Calculated properties

crystal	space group	case	functional	remark	result
interstitial Mg in amorphous SiO2	-	total charge +1, EF halfway between the band edges, sample mean over cells with the metal at each cell's lowest-energy site	PBEsol on r2SCAN geometries	not checked against measurements; a learned potential made the glass	solution energy relative to bulk Mg 0.64 eV; insertion energy relative to an isolated Mg atom -1.08 eV
amorphous indium zinc oxide with an atomic In:Zn ratio of 1:1	-	O atom (bonded to 1 In and 3 Zn; 3.36 Å from the defect) at an O vacancy (charge +2; the missing O was bonded to 3 In and 1 Zn; nearest metals Zn at 2.1 Å, In at 2.2 Å, In at 2.5 Å, In at 2.7 Å and Zn at 3.4 Å)	r2SCAN	such values missed their lab check; a learned potential made the glass	¹⁷O QCC (C_Q) 2.81 MHz; quadrupolar asymmetry parameter ηQ 0.44
bcc Mo(110) / D022 Al3Nb(112) junction	-	bottom-up layer order, 12:3 surface-cell ratio, up to 0.7% applied strain, close-packed rows parallel	r2SCAN	an idealized interface	net Bader charge per unit area of the lower Mo -3.7 e/nm²; Bader net charge per unit area, upper Al3Nb 3.7 e/nm²
bare (0001) face of ruthenium	-	reaction Mo(cht)(CO)3 → C10H7MoO3* + H* (by C-H scission; Mo(cht)(CO)3 = tricarbonyl(cycloheptatriene)molybdenum), supercell area of 1.01 nm²	r2SCAN+rVV10	this method missed its lab check on barriers; the adsorbed molecule has a nearly broken bond	activation barrier from the adsorbed state 1.01 eV
the aqueous cleavage of the Si-N bond of Si(NH2)3-NH2 (a cluster model of silicon nitride) by OH⁻ with N(CH3)4⁺	-	3 further explicit waters, etchant at 1 mol/L, its parts already together, associative path	r2SCAN-D4/SMD//B3LYP-D4	this method missed its lab check; in ωB97M-V/SMD it lies below a neighboring minimum, so is no barrier from that side	ΔG of TS2 vs. separated reactants (H transfer, 25 °C) 27.8 kJ/mol
wurtzite AlN with Nd on 25% of the cation sites	-	stress-free, one quasi-random Al36Nd12N48 cell, single domain	PBEsol	the same calculation in r2SCAN+rVV10 missed its lab check	d33 10.1 pm/V; d31 -5.0 pm/V; d15 -8.3 pm/V; d33,f of a substrate-clamped film along the c axis 6.05 pm/V
amorphous oxide with a metal composition of In:Ga:Zn = 1:2:1	-	Zn atom (neighbours O at 1.87, 1.87 and 2.04 Å; nearest metal Ga at 3.18 Å; 2.24 Å from the defect) at an O vacancy (charge +2; the missing O was bonded to 1 Ga and 3 Zn; nearest metals Zn at 2.2 Å, Zn at 2.4 Å, Ga at 2.7 Å, Zn at 2.9 Å and In at 3.5 Å)	LAK on r2SCAN geometries	such values missed their lab check; a learned potential made the glass	zinc-67 quadrupolar coupling C_Q 46.9 MHz; quadrupolar asymmetry parameter ηQ 0.76
deposition of TiSi2(s) from TiCl4(g) and 2 Si2H6(g), releasing 2 SiCl2(g) and 6 H2(g)	-	-	rev-vdW-DF2	this method missed its lab check, putting depositions too far uphill	reaction energy from total electronic energies 2.10 eV; Gibbs free energy change at 200 °C for gaseous reactants and products each at 1 bar -0.89 eV; Gibbs free energy change at 300 °C for gaseous reactants and products each at 1 bar -1.45 eV; Gibbs free energy change at 400 °C for gaseous reactants and products each at 1 bar -2.01 eV
V_O defect in the interface region of Al2O3 on GaN(0001)	-	0.8 Å inside the amorphous Al2O3 from interface 1, where it meets the Ga face (0001) of GaN, site with bonds to 2 Al and 1 Ga	r2SCAN	one site in one model; a metastable level in HSE06; the same calculation in HSE06 missed its lab check	ε(+1/0) − E_VBM, GaN 1.30 eV
wurtzite-structure AlN containing 25 at.% calcium and 25 at.% hafnium relative to total cations	-	σ = 0, single SQS configuration, Al24Ca12Hf12N48	r2SCAN+rVV10	-	volume per cation site 25.97 Å^3; c/a ratio 1.506; internal parameter u averaged over the cell 0.4001
Si(001)-2×1 with all other surface sites capped by H	-	band of the rock of SiH3 bonded to Ge (2 modes per cell) at the reacting site after the step SiH3Cl(g) → SiH3* + Cl* (at the two atoms of one dimer (bare Ge and bare Ge)), simulation cell of 2.4 nm²	PBEsol	not checked against measurements; the product may have lower forms	infrared intensity per cell for polarization perpendicular to the surface 0.9 km/mol
Pt5SnP	P4/mmm	cell and coordinates from the r²SCAN meta-GGA	r2SCAN + Boltzmann transport with a constant mean free path	this method missed its lab check; the lattice has imaginary phonons at 295 K in one or more functionals	apparent carrier concentration from the magnitude of the mean Hall coefficient at 295 K 2.24 ×10²² cm⁻³; 295 K Hall mobility per nm of MFP 1.64 cm² V⁻¹ s⁻¹
interstitial O in amorphous In-Ga-Zn oxide (In:Ga:Zn = 2:1:2)	-	at a site where it rests at charge 0 as a peroxide ion, with O bonded to Zn at 1.99 Å, Zn at 1.99 Å, and O bonded to Zn at 1.96 Å, In at 2.24 Å, Fermi level at the conduction band minimum, against ½O2	DD-PBE0	a learned potential made the glass; not checked against measurements, and a related check on crystals missed; a single hole may be bound too weakly; one site in one model; a lower form of another sort isn't counted	E_f (q = -1) 0.15 eV
bare TiN(100) slab	-	reaction MoOCl4 → MoOCl3* + Cl* at a full inhibitor layer of butanethiol (bound by BuSH → C4H9S* + ½ H2; 5.6 per nm²), less one molecule per cell,, supercell area of 1.78 nm²	rev-vdW-DF2//r2SCAN+rVV10	not checked against measurements; other bonds change too; the inhibitors move aside, over an unknown barrier; the reference layer relaxed to a lower form	reaction energy from the separated reactants to the adsorbed products -1.42 eV
the 180° domain wall on (21-30) in wurtzite MgTe	-	an IDB* with a kink every 2½ cells, whose step moves those kinks	r2SCAN+rVV10	not checked against measurements; small changes of the gap are unreliable	calculated E_gap (of a single domain, on the supercell's k-mesh) 3.2 eV; calculated E_gap (with the walls, on the supercell's k-mesh) 3.1 eV; upward shift of the valence band top from its single-domain position 0.07 eV; change in conduction band minimum from the single-domain value 0.02 eV
MnP-type NiSi with Cu substituted on Ni sites at the (101) twin boundary	-	one segregated atom for every 1.01 nm² of boundary	r2SCAN	not checked against measurements; the fracture surfaces are metastable	Δ(2γ_int) per solute atom in the Rice-Wang model, solute at its most stable site on either fracture surface (negative = embrittling) -0.46 eV; segregation-induced change in ideal work of fracture per unit area, solute at its most stable site on either fracture surface -0.07 J m⁻²; free surface segregation energy E_seg (bulk NiSi substitutional reference, solute in its lowest-energy site on either fracture surface, exothermic negative) -0.96 eV
one Mo atom on free-standing monolayer 1H-MoS2 with a vacancy of one Mo and three of its S neighbours (cut from the upper face)	-	adsorbed state reached from the upper face, periodic substrate layer of 77 atoms	HSE06+rVV10 on r2SCAN+rVV10 geometries	-	absolute HOMO level on the vacuum scale, atom side -6.10 eV; E_LUMO − E_vac (atom side) -5.00 eV
alpha-Al2O3	R-3c	Cl on O's site next to a vacancy of Al, charge -1, spin 1/2, about C1 symmetry	r2SCAN on HSE06 geometries	-	net unpaired spin on all aluminum atoms combined -0.01 electrons; net unpaired spin on all chlorine atoms combined 0.07 electrons; net unpaired spin on all oxygen atoms combined 0.93 electrons
adsorbed CCHCHCC(C)O on Ir(211)	-	-	rev-vdW-DF2	this method missed its lab check	formation energy referenced to gas-phase CH4, H2O and H2 6.61 eV
AlBrI2 adsorbed on Al-terminated Al3Ti(110)	-	-	rev-vdW-DF2	this method missed its lab check	E_ads (negative if bound) -2.37 eV; formation energy relative to Al(s), HBr(g), HI(g) and H2(g) -5.17 eV
WF6 adsorbed on a free monolayer of MoS2	-	coverage 0.72 per nm², intact	HSE06-D3//r2SCAN+rVV10	not checked against measurements	adsorption energy E_ads (negative = exothermic) -0.44 eV
the gas-phase dissociative ionization e⁻ + MoO2Et → MoO2 + C2H5⁺ + 2 e⁻	-	-	CCSD(T)//ωB97X-D3(BJ)	not checked against measurements; some of this molecule's thresholds have a large triples correction	Eth (thermochemical, 0 K) 11.25 eV
Pca2₁ HfO2 with 6.25% La on cation sites, compensated by vacancies on 1.56% of O sites	-	(001)-oriented film at +1% biaxial strain, single Hf30La2O63 special quasirandom structure	LDA	not checked against measurements	orientationally averaged static dielectric constant, clamped cell 22.9; film k value (static, out-of-plane, fixed strain) 23.1; average ion-clamped dielectric constant ε∞ 5.13; εaa(0) at fixed strain, a being the long axis 20.6; static dielectric tensor component ε22 at constant strain 25.0; ε33^S (static, polar axis c) 23.1
gas-phase dissociative ionization e⁻ + i-C3F7OCH3 → CF3CF(O)CF3⁺ (rearranged) + CH3 + 2 e⁻	-	parent molecule: heptafluoroisopropyl methyl ether	B2GP-PLYP-D3(BJ)//ωB97X-D3(BJ)	this method's mean absolute error is over its lab check's limit	Eth (thermochemical, 0 K) 11.60 eV